First-principles data

Q: What does an independent-particle absorption spectrum (r²SCAN, shifted to HSE06's gap) give for ordered AgIn0.5Ga0.5S2 (I-4) (gap: HSE06, wavelength: 248, thickness: 500)?
A: The calculated optical absorption edge minus bandgap is 0.11 eV, the refractive index at 248 nm is 2.69 and the optical birefringence at 248 nm is 0.052.